Computed values

Q: What does r²SCAN+rVV10 give for Hf₃Te₂(001) (I4/mmm) on a FeS₂(100) (Pa3̄) substrate?
A: The shortest distance across the interface is 2.61 Å and the potential step due to the interface dipole is -0.222 eV.

Q: What does r²SCAN+rVV10 with HSE06 band edges give for a Pb(110) (Fm3̄m)/Dy₂O₃(110) (Ia3̄) stack (remark: this method failed a lab check: a barrier's change between two metals on one substrate; 4f levels left out)?
A: The ΦBn is 1.84 eV and the ΦBp is 3.66 eV.